First-principles data

Q: What does r²SCAN-D4//ωB97X-D3(BJ) give for the Cl⁻ + RuOCl⁺ ion-pair channel of gas-phase RuOCl2 under electron impact (remark: not checked against measurements; a ground state's spin is unsure)?
A: The thermochemical threshold at 0 K is 9.40 eV.

Task: estimate the r²SCAN-D4/SMD//B3LYP-D4 with 12 explicit outer waters result for the aqueous equilibrium [TaF5(OH)]⁻ ⇌ [TaOF5]²⁻ + H⁺ (remark: the same calculation in ωB97M-V/SMD missed its lab check; the method's mean absolute error on like measurements is 2.6 log units).
Answer: −log Ka at 25 °C 4.7

Q: What does PBEsol give for polar o-Hf0.5Zr0.5O2 with 6.25% of the cations replaced by Be and 3.12% of the O sites left vacant as compensation (relaxed lattice parameters and positions (zero stress), one Hf15Zr15Be2O62 SQS, no configurational averaging) (remark: not checked against measurements)?
A: The a-axis length is 5.230 Å, the unit-cell dimension along the b axis is 5.032 Å and the lattice constant c is 5.075 Å.

Task: estimate the DD-r²SCAN result for an Al vacancy defect next to a Si-for-Al substitution in alpha-aluminum(III) oxide (R-3c, #167) (most stable geometry for each charge state) (remark: the supercell may bias an open shell's anisotropy; not checked against measurements).
Answer: dE_f/dε_∥ ((001) biaxial strain, tension positive, charge state -1, EF = E_VBM) 16 meV/%, dE_f/dε for uniaxial stress ∥ [100] (ε > 0 in tension, q = -1, EF = E_VBM, min. over orientations) -6 meV/% and strain coefficient of the formation energy (tension positive) for uniaxial loading along [100] with free lateral relaxation, most positive over orientations, charge -1, Fermi level at EV 15 meV/%

Q: What does DD-r²SCAN give for the Be interstitial in diamond cubic elemental silicon (Fd-3m, #227) (M_tot = 0 μ_B at q = +2, M_tot = 1 μ_B at q = +1) (remark: such values missed their lab check)?
A: The vertical emission energy for radiative electron capture at charge state +2 is 0.78 eV, the vertical electron photoionization energy of the defect in charge state +1 is 0.93 eV, the vertical photoluminescence energy for hole capture at charge +1 is 0.22 eV and the vertical optical ionization energy, hole to the valence band, initial charge state +2 is 0.37 eV.

Q: What does PBE0-D3(BJ)/SMD//B3LYP-D4 give for the Si-Si bond-breaking attack of HF2⁻(aq) on the Si(SiH3)F2-SiH3 cluster model of silicon (associative attack at 1 molar etchant, with 3 more water molecules included explicitly) (remark: this method missed its lab check; in ωB97M-V/SMD it lies below a neighboring minimum, so is no barrier from that side; the vibrations don't confirm a saddle)?
A: The Gibbs energy of activation Δ‡G for TS1 measured from the isolated reactants (formation of the Si-F bond, 25 °C) is 23.9 kJ/mol.

Q: What does transition-state theory on rev-vdW-DF2//r²SCAN+rVV10 give for Mo(C6H6)2 adsorbed on a full inhibitor layer of aniline (bound by aniline → C6H6N* + ½ H2; 2.6 per nm²), less one molecule per cell, on bare Mo(110) (1.54 nm² cell) (remark: not checked against measurements; a structure isn't fully relaxed; with estimated vibrations)?
A: The activation energy of non-dissociative desorption at 250 °C (Arrhenius) is 1.49 eV, the log10 k_des (k_des in s⁻¹) for desorption of the intact molecule at 150 °C is -0.1, the log10 k_des (k_des in s⁻¹) for desorption of the intact molecule at 250 °C is 3.4 and the log10 k_des (k_des in s⁻¹) for desorption of the intact molecule at 350 °C is 5.7.

Q: What does RPBE on rescaled rev-vdW-DF2 geometries give for Ag replacing one Si atom at a depth of 0.6 Å in Ni-terminated δ-Ni2Si(100) (crystal axes b, a, c in order of increasing length) (remark: the same calculation in rev-vdW-DF2 missed its lab check on pure metals)?
A: The ΔE_seg (this site minus the equivalent site at 3.5 Å depth) is -0.46 eV.

Q: What does LAK on r²SCAN geometries give for a Zn atom (bonded to 6 O; to 4 O without the defect; 3.94 Å from the defect) at an O vacancy (charge 0; the missing O was bonded to 1 In and 2 Ga; nearest metals Ga at 1.5 Å, Ga at 1.6 Å, In at 2.7 Å, Zn at 3.3 Å and In at 3.5 Å) in amorphous In-Ga-Zn-O (In:Ga:Zn = 1:3:2) (remark: such values missed their lab check; a learned potential made the glass)?
A: The C_Q (e²qQ/h) of ⁶⁷Zn is -21.0 MHz.

Task: estimate the r2SCAN result for the Σ43 (556)[1-10] symmetric tilt grain boundary in bcc Nb (remark: not checked against measurements; a lower structure may exist).
Answer: W_sep referenced to bulk-cut surfaces after relaxation 3.76 J m-2

Q: What does r2SCAN give for the polar Pca2₁ phase of Hf0.5Zr0.5O2 with 6.25 cat.% Ce ((111) film, +3% biaxial strain, one Hf15Zr15Ce2O64 SQS, lowest-barrier unconstrained switching path found, 32 f.u.) (remark: not checked against measurements)?
A: The ferroelectric switching barrier is 3.6 meV per formula unit.

Q: What does r²SCAN+rVV10//rev-vdW-DF2 give for the surface reaction AlH(CH3)2* + Ti(CH3)Cl3* → AlH(CH3)2Cl* + Ti(CH3)Cl2* on the Al-terminated γ-TiAl(110) surface (remark: this method puts whole depositions too far uphill; a bond is so stretched that an adsorbate may be little more than its pieces; the energy of spin polarization is rev-vdW-DF2's; the slab's lower magnetic state isn't used)?
A: The reaction energy at infinite separation of the adsorbed species is 0.34 eV.

Task: estimate the rev-vdW-DF2 result for Cu in place of one Zr atom 4.6 Å below the Si-terminated ZrSi2(021) surface (axes c < a < b, Cu relaxes off the site) (remark: this method missed its lab check on pure metals).
Answer: substitution energy of Cu for Zr relative to bulk Cu and bulk Zr 3.88 eV

Q: What does r2SCAN give for slip by [0001] on (10-10) in CdS (cadmium monosulfide) (P63mc, #186) (cut between adjacent atomic planes with a spacing of 2.40 Å)?
A: The magnitude of the slip displacement vector is 6.765 Å.

Task: estimate the rev-vdW-DF2 result for Cu in place of one Si atom 0.5 Å below the Si-terminated tetragonal MoSi2(112) surface (remark: this method missed its lab check on pure metals).
Answer: substitution energy of Cu for Si relative to bulk Cu and bulk Si 0.41 eV and ΔE_seg (this site minus the equivalent site at 4.4 Å depth) -1.29 eV

Task: estimate the HSE06 on r²SCAN geometries result for an O atom (bonded to 2 In and 1 Ga; 3.58 Å from the defect) at an O vacancy holding one H (charge -1; as H on metal; the missing O was bonded to 1 In and 2 Ga; nearest metals In at 1.6 Å, Ga at 1.7 Å, Ga at 2.0 Å, Zn at 3.4 Å and In at 3.8 Å) in amorphous In-Ga-Zn-O (In:Ga:Zn = 1:2:1) (remark: such values missed their lab check; a learned potential made the glass; metals trap two of the electrons, and in HSE06 such forms are almost never as stable as charge +1).
Answer: C_Q (e²qQ/h) of ¹⁷O 5.24 MHz

Q: What does ωB97M-V/SMD//B3LYP-D4 give for the second saddle point on the path by which F⁻ cleaves the Sc–O bond of the Sc2O3 model compound Sc(OH)F(H2O)-OSc(OH)2(H2O) in water (3 further explicit waters, etchant at 1 mol/L, a path on which the metal first binds the new group; at this point: Sc-O breaks)?
A: The Sc-O WBO (bond to leaving group) is 0.07, the charge of the central Sc in Knizia's intrinsic atomic orbital scheme is 1.42 e and the IAO partial charge of the leaving oxygen atom is -0.89 e.

Task: estimate the ωB97M-V//PBE0-D3(BJ) result for the gas-phase reaction Al(nBu)Cl2 → AlHCl2 + C4H8 (C4H8: 1-butene) (remark: this method missed its lab check).
Answer: one-step activation enthalpy at 298 K 138.8 kJ/mol, GTS − G_reactants at 298 K and 1 bar, single step 141 kJ/mol, GTS − G_reactants at 500 K and 1 bar, single step 142 kJ/mol and GTS − G_reactants at 700 K and 1 bar, single step 142 kJ/mol

Q: What does LAK on r²SCAN geometries give for an O atom (bonded to 3 In at 2.06 to 2.13 Å) in amorphous In-Ga-Zn-O (In:Ga:Zn = 1:1:2) (pristine, quenched model 1) (remark: such values missed their lab check; a learned potential made the glass)?
A: The C_Q (e²qQ/h) of ¹⁷O is 3.95 MHz.

Q: What does optB88-vdW//rev-vdW-DF2 give for Al(CH3)ClF adsorbed on Al-terminated RuAl(100) (remark: the same calculation in rev-vdW-DF2 missed its lab check)?
A: The adsorption energy ΔE_ads (exothermic negative) is -2.38 eV and the energy of formation from Al(s), CH4(g), HCl(g), HF(g) and H2(g) is -4.44 eV.

Q: What does ωB97M-V//ωB97X-D3(BJ) give for gaseous Rh(C4H6) (name: (butadiene)rhodium) (remark: not checked against measurements)?
A: The vertical ionization energy is 6.41 eV, the AIE is 6.22 eV and the electron affinity (vertical) is 0.22 eV.

Task: estimate the PBE0-D3(BJ)//ωB97X-D3(BJ) result for gaseous CoH (name: cobalt monohydride) (remark: not checked against measurements).
Answer: vertical ionization energy 7.95 eV, AIE 7.96 eV and electron affinity (vertical) 0.60 eV

Q: What does r²SCAN ΔSCF give for an As vacancy defect in zinc-blende gallium monoarsenide (charge +1, atom: As with 4 Ga at 2.40 to 2.49 Å, 4.0 Å from the defect) (remark: such values missed their lab check; one k-point can split like atoms by about 0.3 eV)?
A: The As 3d core-level shift relative to the perfect crystal is 0.36 eV, the As 3d BE shift due to initial-state effects, relative to the perfect lattice is 0.39 eV and the final-state contribution to the As 3d core-level shift relative to the perfect crystal is -0.03 eV.

Task: estimate the DD-PBE0 on HSE06 geometries result for a Ge-for-N substitution in wurtzite gallium mononitride (charge +1, spin 1, about C3v symmetry, nucleus: Ga with 4 N at 1.96 Å, 3.31 Å from the atom with the most spin) (remark: the isotropic part lacks core polarization).
Answer: gallium-69 contact hyperfine constant -10.9 MHz and b(⁶⁹Ga) (axial hf term, A∥ = a + 2b) -0.21 MHz

Task: estimate the B3LYP-D4/C-PCM result for the aqueous cleavage of the Si-O bond of Si(OSiH3)2F-OSiH3 (a cluster model of SiO2) by HF2⁻ with NH4⁺ (3 further explicit waters, etchant at 1 mol/L, its parts already together, associative path) (remark: this method missed its lab check).
Answer: ΔG at 25 °C from the lower to the upper of the two points defining the ωB97M-V barrier 72.5 kJ/mol

Q: What does RPBE on rescaled r²SCAN geometries give for a free-standing 4.97 nm thick (111) film of NiSi2 (nickel disilicide) (Fm-3m, #225) (48-atomic-layer slab, Si-terminated on both sides, unrelaxed spacing of 0.78 Å to the subsurface Ni layer) (remark: this method missed its lab check on elements' work functions)?
A: The Φ is 4.50 eV.

Task: estimate the r²SCAN+rVV10 result for the reaction O-HfCl2(OH)* + H2O → O-HfCl(OH)2* + HCl (co-reactant's ligand exchange; following O-H* + HfCl4 → O-HfCl3* + HCl and then O-HfCl3* + H2O → O-HfCl2(OH)* + HCl; the grafted Hf is bonded to one O and one OH of the surface) on hydroxylated α-cristobalite SiO2(101) with 4.9 single silanols per nm² (slab model with a 1.63 nm² lateral cell).
Answer: Bader charge of the reacting Hf atom at the transition state 2.68 e, Bader charge of the reacting Cl atom at the transition state -0.55 e, Bader charge of the reacting O atom at the transition state -1.25 e and Bader charge of the reacting H atom at the transition state 0.48 e

Q: What does ωB97M-V/SMD//B3LYP-D4 with no outer waters give for [Cu(C6H5O2)(H2O)3]⁺ in aqueous solution (square pyramidal, doublet, ligand bound by 1 phenolic O and 1 phenolic OH, protonated at coordinated phenolic O; ligand, in any protonation state: catecholate)?
A: The Wiberg bond order from Cu to the ligand's phenolic O is 0.32, the Wiberg bond order from Cu to the ligand's phenolic OH is 0.15, the lowest Wiberg index between copper and an aqua ligand is 0.07 and the maximum Cu–OH₂ Wiberg bond index is 0.17.

Task: estimate the r²SCAN+rVV10 result for Y_Hf–V_O complex at the 180° (010) domain wall in orthorhombic Pca2_1 Hf0.5Zr0.5O2 (wall retaining the tetragonal pattern and polar-layer alignment and moving with O kept inside its cation tetrahedron, layer-by-layer cation order along [001], q = +1, defect at reduced coordinates (0, 0, 0) and (0.25, -0.25, 0.25) of the nonpolar parent structure, 3-fold oxygen site, 53 Å² of wall per defect) (remark: not checked against measurements).
Answer: domain-wall motion barrier without the defect, for the same wall area 0.141 eV

Q: What does r2SCAN give for a Ga atom (bonded to 4 O; 3.71 Å from the defect) at interstitial H (charge +1; as a hydroxyl; nearest metals Zn at 2.2 Å, Ga at 2.3 Å, In at 2.4 Å, In at 2.6 Å and Zn at 2.7 Å) in amorphous InGaZnO4 (a-InGaZnO4) (remark: not checked against measurements; a learned potential made the glass; without the cell's charged background, about 0.2 eV higher per unit of positive charge; with the core hole its sign may differ)?
A: The Ga 1s binding energy shift without final-state effects, relative to the Ga average in the defect-free film is -0.18 eV and the initial-state contribution to the Ga 1s binding energy shift, referenced to the same atom with no defect present is 0.11 eV.

Task: estimate the r²SCAN+rVV10 result for zinc blende AlN with Ca on 16.7% of the cation sites and Hf on 16.7% of the cation sites (stress-free, one quasi-random Al32Ca8Hf8N48 cell) (remark: not checked against measurements).
Answer: a-axis length 4.596 Å

Task: estimate the rev-vdW-DF2 result for the dissociation of adsorbed SiClN(CH3)2 into adsorbed N(CH3)2 and SiCl on the Si-terminated TaSi2(10-12) surface (remark: this method missed its lab check).
Answer: forward activation barrier from the adsorbed reactant 0.42 eV